Simulation summary

LaY₃V₄O₁₆ (space group No. 21) was studied in r²SCAN, where its maximum TSM electromechanical coupling k² equals 0.0 %, its highest transverse thin-film piezoelectric coefficient e_31,f equals 0.03 C/m2 and its maximum energy harvesting figure of merit equals 0.01 GPa.
Within r²SCAN, La₂AgInS₅ (space group No. 36) is found to have a maximum TSM electromechanical coupling k² of 4.1 %, a highest transverse thin-film piezoelectric coefficient e_31,f of 0.59 C/m2 and a maximum energy harvesting figure of merit of 1.5 GPa.
Within r2SCAN+U and HSE06, VSbO4 (space group I41md) is found to have a maximum TSM electromechanical coupling k² of 0.2 %, a highest transverse thin-film piezoelectric coefficient e_31,f of 0.24 C/m2 and a maximum energy harvesting figure of merit of 0.5 GPa.
ordered Ba₁.₅Sr₀.₅MgTeO₆ (space group No. 160) was studied in r²SCAN, where its maximum TSM electromechanical coupling k² equals 0.2 %, its highest transverse thin-film piezoelectric coefficient e_31,f equals 0.16 C/m2 and its maximum energy harvesting figure of merit equals 0.19 GPa.
Na₂MoO₃(SeO₃) (space group No. 198) was studied in r²SCAN, where its maximum TSM electromechanical coupling k² equals 4.1 %, its highest transverse thin-film piezoelectric coefficient e_31,f equals 0.32 C/m2 and its maximum energy harvesting figure of merit equals 1.3 GPa.
AgCuHgSiS4 (space group I-4) was studied in r²SCAN, where its maximum TSM electromechanical coupling k² equals 8.4 %, its highest transverse thin-film piezoelectric coefficient e_31,f equals 0.63 C/m2 and its maximum energy harvesting figure of merit equals 3.4 GPa.
Zr₂Pd₂AlSb (space group No. 122) was studied in r²SCAN, where its maximum TSM electromechanical coupling k² equals 0.6 %, its highest transverse thin-film piezoelectric coefficient e_31,f equals 0.31 C/m2 and its maximum energy harvesting figure of merit equals 0.46 GPa.
Within r2SCAN+U and HSE06, ZnNi2AsO6 (space group P1) is found to have a maximum TSM electromechanical coupling k² of 20.4 %, a highest transverse thin-film piezoelectric coefficient e_31,f of 2.04 C/m2 and a maximum energy harvesting figure of merit of 31.5 GPa.
Sn2P2Se6 (space group Pc) was studied in r2SCAN+rVV10 and r2SCAN, where its maximum TSM electromechanical coupling k² equals 7.1 %, its highest transverse thin-film piezoelectric coefficient e_31,f equals 0.57 C/m2 and its maximum energy harvesting figure of merit equals 1.0 GPa.
BiMoO₄ (space group No. 30) was studied in r2SCAN+U and HSE06, where its maximum TSM electromechanical coupling k² equals 35.1 %, its highest transverse thin-film piezoelectric coefficient e_31,f equals 2.54 C/m2 and its maximum energy harvesting figure of merit equals 11.5 GPa.
InAl₂F₉ (space group No. 150) was studied in r²SCAN, where its maximum TSM electromechanical coupling k² equals 5.2 %, its highest transverse thin-film piezoelectric coefficient e_31,f equals 0.35 C/m2 and its maximum energy harvesting figure of merit equals 2.8 GPa.
Within r2SCAN+U and HSE06, LaNiTeO6 (space group C2) is found to have a maximum TSM electromechanical coupling k² of 5.2 %, a highest transverse thin-film piezoelectric coefficient e_31,f of 1.06 C/m2 and a maximum energy harvesting figure of merit of 7.5 GPa.
Hf₃O₃N₂ (space group No. 8) was studied in r²SCAN, where its maximum TSM electromechanical coupling k² equals 0.3 %, its highest transverse thin-film piezoelectric coefficient e_31,f equals 0.23 C/m2 and its maximum energy harvesting figure of merit equals 0.5 GPa.
Within r2SCAN+rVV10 and r2SCAN, 1T-SnSeS is found to have a maximum TSM electromechanical coupling k² of 0.3 %, a highest transverse thin-film piezoelectric coefficient e_31,f of 0.20 C/m2 and a maximum energy harvesting figure of merit of 0.24 GPa.
Within r²SCAN, BiScIn₂O₆ (space group No. 146) is found to have a maximum TSM electromechanical coupling k² of 2.2 %, a highest transverse thin-film piezoelectric coefficient e_31,f of 1.18 C/m2 and a maximum energy harvesting figure of merit of 6.6 GPa.
Within r2SCAN+rVV10 and r2SCAN, BaAu₂GeSe₂S₂ (space group No. 5) is found to have a maximum TSM electromechanical coupling k² of 1.9 %, a highest transverse thin-film piezoelectric coefficient e_31,f of 0.37 C/m2 and a maximum energy harvesting figure of merit of 1.1 GPa.
SiSe (space group No. 36) was studied in r2SCAN+rVV10 and r2SCAN, where its maximum TSM electromechanical coupling k² equals 1.1 %, its highest transverse thin-film piezoelectric coefficient e_31,f equals 0.18 C/m2 and its maximum energy harvesting figure of merit equals 0.4 GPa.
KTbGeS4 (space group P21) was studied in r2SCAN+rVV10 and r2SCAN, where its maximum TSM electromechanical coupling k² equals 1.1 %, its highest transverse thin-film piezoelectric coefficient e_31,f equals 0.18 C/m2 and its maximum energy harvesting figure of merit equals 0.39 GPa.
Within r2SCAN+U and HSE06, NiMnO₂(OH) (space group No. 36) is found to have a maximum TSM electromechanical coupling k² of 1.6 %, a highest transverse thin-film piezoelectric coefficient e_31,f of 0.45 C/m2 and a maximum energy harvesting figure of merit of 2.6 GPa.
Within r²SCAN, BaMo2O5(SeO3)2 (space group Cmc21) is found to have a maximum TSM electromechanical coupling k² of 3.1 %, a highest transverse thin-film piezoelectric coefficient e_31,f of 0.35 C/m2 and a maximum energy harvesting figure of merit of 0.91 GPa.
HfTi₂Pd₄Sb₄ (space group No. 121) was studied in r²SCAN, where its maximum TSM electromechanical coupling k² equals 0.1 %, its highest transverse thin-film piezoelectric coefficient e_31,f equals 0.10 C/m2 and its maximum energy harvesting figure of merit equals 0.05 GPa.
CuAlP₂S₆ (space group No. 146) was studied in r2SCAN+rVV10 and r2SCAN, where its maximum TSM electromechanical coupling k² equals 0.8 %, its highest transverse thin-film piezoelectric coefficient e_31,f equals 0.24 C/m2 and its maximum energy harvesting figure of merit equals 0.62 GPa.
AgCd₂GaSe₂S₂ (space group No. 8) was studied in r2SCAN+rVV10 and r2SCAN, where its maximum TSM electromechanical coupling k² equals 4.5 %, its highest transverse thin-film piezoelectric coefficient e_31,f equals 0.42 C/m2 and its maximum energy harvesting figure of merit equals 1.9 GPa.
AgCu₂PS₄ (space group No. 121) was studied in r²SCAN, where its maximum TSM electromechanical coupling k² equals 4.6 %, its highest transverse thin-film piezoelectric coefficient e_31,f equals 0.39 C/m2 and its maximum energy harvesting figure of merit equals 1.7 GPa.
MgSiP2 (space group Pna21) was studied in r²SCAN, where its maximum TSM electromechanical coupling k² equals 1.4 %, its highest transverse thin-film piezoelectric coefficient e_31,f equals 0.35 C/m2 and its maximum energy harvesting figure of merit equals 1.3 GPa.
Within r2SCAN+rVV10 and r2SCAN, ZnAl₂Te₂Se₂ (space group No. 1) is found to have a maximum TSM electromechanical coupling k² of 0.4 %, a highest transverse thin-film piezoelectric coefficient e_31,f of 0.10 C/m2 and a maximum energy harvesting figure of merit of 0.11 GPa.
orthorhombic Pb₂Sb₂O₇ (space group No. 46) was studied in r²SCAN, where its maximum TSM electromechanical coupling k² equals 0.5 %, its highest transverse thin-film piezoelectric coefficient e_31,f equals 0.35 C/m2 and its maximum energy harvesting figure of merit equals 0.58 GPa.
Hf₂Ni₂AlBi (space group No. 122) was studied in r²SCAN, where its maximum TSM electromechanical coupling k² equals 0.0 %, its highest transverse thin-film piezoelectric coefficient e_31,f equals 0.08 C/m2 and its maximum energy harvesting figure of merit equals 0.03 GPa.
Within r²SCAN, Rb₂Li₅B₇O₁₄ (space group No. 40) is found to have a maximum TSM electromechanical coupling k² of 1.2 %, a highest transverse thin-film piezoelectric coefficient e_31,f of 0.25 C/m2 and a maximum energy harvesting figure of merit of 1.1 GPa.
Within r²SCAN, ZnBe₃Se₄ (space group No. 215) is found to have a maximum TSM electromechanical coupling k² of 0.7 %, a highest transverse thin-film piezoelectric coefficient e_31,f of 0.18 C/m2 and a maximum energy harvesting figure of merit of 0.4 GPa.
Ba₃Lu₄O₉ (space group No. 146) was studied in r²SCAN, where its maximum TSM electromechanical coupling k² equals 0.6 %, its highest transverse thin-film piezoelectric coefficient e_31,f equals 0.41 C/m2 and its maximum energy harvesting figure of merit equals 1.0 GPa.
Within r2SCAN+U and HSE06, MgCrP₂O₇ (space group No. 5) is found to have a maximum TSM electromechanical coupling k² of 9.4 %, a highest transverse thin-film piezoelectric coefficient e_31,f of 1.52 C/m2 and a maximum energy harvesting figure of merit of 12.3 GPa.